Computed values

DFT (LDA) gives Zn2CdHgS3Se in Amm2 (+2.25% biaxial strain in the (100) plane) an average volume per atom of 22.9 Å3/atom. PET-MAD-S 1.6 (machine-learned potential) predicts that MgZn4Se3Te2 in R3m has an average volume per atom of 25.8 Å3/atom.